Simulation summary

Formula & Symmetry & Case & Theory & Em (H_i, 3D) [eV] \\
\hline
La6Mg22Al & Fm-3m & - & r2SCAN (on a learned potential's structures, which DFT didn't relax again where its forces were small, with any size correction from that potential's own relaxations) & 0.88 \\
scheelite-type SrMoO4 & - & ion: H, by: interstitial, directions: 3 & r2SCAN (on a learned potential's structures, which DFT didn't relax again where its forces were small, with any size correction from that potential's own relaxations) & 0.48 \\